We ran HISS on substitutional N on the O site near the amorphous Al2O3/bixbyite In2O3(001) interface (0.1 Å away from interface 1, within the bixbyite In2O3) (remark: one site in one model; shallow levels aren't counted; includes a wider rearrangement of the stack) and found that its lowest-energy charge state when the Fermi level lies at the valence band edge of bixbyite In2O3 is 3 e and its equilibrium charge state (E_F at the CBM of bixbyite-type In2O3) is -1 e.